{"compound": "ordered Hf0.5Zr0.5GeO4", "space_group": "P2", "method": "r2SCAN", "remark": "doubtful", "mh* (harmonic average over directions) [mₑ]": 2.769}
{"compound": "SbAsI6", "space_group": "R3", "method": "PBE+D3(BJ)", "mh* (harmonic average over directions) [mₑ]": 0.898, "isotropic shear modulus μ (Hill approximation) [GPa]": 8.29, "VRH Young's modulus [GPa]": 20.62, "largest normal-mode wavenumber at the simulation cell's Brillouin-zone center [cm-1]": 180.6, "SbI3–AsI3 mixing energy (R-3 endmembers as reference) [meV/atom]": 3.432, "VRH Poisson's ratio": 0.244}
{"compound": "ordered PbS0.6Se0.2Te0.2", "space_group": "R3m", "method": "r2SCAN", "remark": "doubtful", "mh* (harmonic average over directions) [mₑ]": 0.131}
{"compound": "ordered BiScS1.5Te1.5", "space_group": "Cm", "method": "PBE+D3(BJ)", "mh* (harmonic average over directions) [mₑ]": 0.493}